First-principles data

r²SCAN+rVV10 predicts that a top La atom (originally bonded to 6 O) carrying 3 CH3COO (the surface has 3 H on its O atoms) on unfunctionalized hexagonal La<sub>2</sub>O<sub>3</sub>(0001) (1.20 nm^2 surface supercell) (remark: a state may be metastable) has a Bader charge q of the lanthanum atom of 2.17 e, a combined Bader charge of the ligands of -2.46 e, a displacement of the La atom away from the surface of 0.14 Å, a minimum La-surface bond length of 2.31 Å and a number of remaining La–surface bonds of 5.
r²SCAN+rVV10 predicts that a top La atom (originally bonded to 8 Cl) carrying 3 I (the surface has 3 Cl fewer) on LaCl<sub>3</sub>(10-10) (1.96 nm^2 surface supercell) (remark: a state may be metastable) has a Bader charge q of the lanthanum atom of 2.03 e, a combined Bader charge of the ligands of -1.83 e, a displacement of the La atom away from the surface of 0.10 Å, a minimum La-surface bond length of 2.89 Å and a number of remaining La–surface bonds of 5.